Simulation summary

1. an interstitial O2 molecule in amorphous In-Zn oxide (In:Zn = 5:1), at a site beside a void where it rests at charge 0 as a triplet O2 molecule, with O bonded to In at 2.37 Å, In at 2.44 Å, and O bonded to no metal: DD-PBE0 (remark: a learned potential made the glass; not checked against measurements, and a related check on crystals missed; one site in one model) transition level (0/2-) below Ec 0.32 eV
2. fluorine substituting for oxygen in amorphous InGaZnO4 generated with a cooling rate of 3 K/ps, fourfold O site in the pristine host, with Zn at 1.97 Å and In at 2.10, 2.27 and 2.45 Å: DD-PBE0 (remark: a learned potential made the glass; not checked against measurements; one site in one model; includes a lasting rearrangement of the glass) transition level (+/-) below Ec -0.11 eV
3. substitutional fluorine impurity (F_O) in amorphous In-Ga-Zn-O of composition In:Ga:Zn = 3:2:1, in place of an O atom that had three In nearest neighbors at 2.08, 2.13 and 2.27 Å: HSE06 (relaxed in HSE06) (remark: a learned potential made the glass; not checked against measurements; one site in one model) transition level (+/-) below Ec -0.41 eV
4. In on B's site beside an adatom of H in free-standing monolayer h-BN: rev-vdW-DF2 (remark: the conduction band edge is a weakly bound state; such values missed their lab check) acceptor level (0/-) below Ec 2.36 eV
5. substitutional chlorine impurity (Cl_O) in amorphous In-Ga-Zn-O of composition In:Ga:Zn = 1:3:6, O site originally coordinated by two Ga at 1.82 and 1.83 Å and one Zn at 1.98 Å: r²SCAN (remark: a learned potential made the glass; not checked against measurements; one site in one model; the ion has left its site, so it's more like an interstitial near a neutral vacancy) transition level (+/-) below Ec -0.14 eV
6. a-In-Zn-O (In:Zn = 2:1) containing an O_i defect, at a site where it rests at charge 0 as a peroxide ion, with O bonded to Zn at 1.96 Å, In at 2.20 Å, In at 2.56 Å, and O bonded to Zn at 2.03 Å, In at 2.23 Å: DD-PBE0 (remark: a learned potential made the glass; not checked against measurements, and a related check on crystals missed; one site in one model) transition level (0/2-) below Ec 0.69 eV, transition level (0/2-) above Ev 1.77 eV
7. hydrogen interstitial (H_i) in a-In-Ga-Zn-O with In:Ga:Zn = 4:1:1, 174-atom cell, configuration 2: HSE06 (relaxed in HSE06) (remark: a learned potential made the glass; not checked against measurements; the RPA puts such levels lower in energy) Ec − E(+1/-1) between the ground-state sites of the two charge states (q = -1: hydride only) -1.00 eV, EC − ε(+1/-1) with each charge state at its lowest-energy site -0.75 eV
8. substitutional fluorine impurity (F_O) in amorphous In-Ga-Zn-O of composition In:Ga:Zn = 1:1:2, former O site (originally 3 × Zn at 1.93/2.01/2.11 Å, 1 × In at 2.08 Å): DD-PBE0 (remark: a learned potential made the glass; not checked against measurements; one site in one model) transition level (+/-) below Ec 0.10 eV
9. N on O's site in amorphous Ga-Zn oxide (Ga:Zn = 1:5), at an O site originally bonded to Zn at 1.82 Å, Zn at 2.05 Å, Zn at 2.12 Å, Zn at 2.18 Å: r²SCAN (remark: a learned potential made the glass; not checked against measurements, and a related check on crystals missed; a single hole may be bound too weakly; one site in one model) acceptor level (0/-) below Ec 0.67 eV, acceptor level (0/-) above Ev 0.63 eV
10. O_i in a-Ga2O3, at a site where it relaxes in charge state 0 to a peroxide ion, with O–Ga bonds of 2.07 and 2.08 Å on one O and 1.92 and 1.96 Å on the other: DD-PBE0 (remark: a learned potential made the glass; not checked against measurements, and a related check on crystals missed; one site in one model) transition level (0/2-) below Ec 2.06 eV, transition level (0/2-) above Ev 2.67 eV
11. a-In-Zn-O (In:Zn = 1:2) containing an O_i defect, at a site where it rests at charge 0 as a peroxide ion, with O bonded to Zn at 1.97 Å, In at 2.09 Å, and O bonded to Zn at 2.06 Å, Zn at 2.12 Å, Zn at 2.18 Å: HSE06 (relaxed in HSE06) (remark: a learned potential made the glass; not checked against measurements, and a related check on crystals missed; one site in one model; a lower form of another sort isn't counted) acceptor level (0/-) below Ec 0.14 eV, double acceptor level (-/2-) below Ec 0.74 eV, acceptor level (0/-) above Ev 1.96 eV, double acceptor level (-/2-) above Ev 1.35 eV
12. nitrogen incorporated in place of oxygen in an amorphous In-Ga-O network (In-to-Ga ratio of 1 to 5), O site originally coordinated by two Ga at 1.87 and 1.89 Å and one In at 2.13 Å: r²SCAN (remark: a learned potential made the glass; not checked against measurements, and a related check on crystals missed; the RPA puts such levels lower in energy; one site in one model) transition level (+/-) below Ec 0.97 eV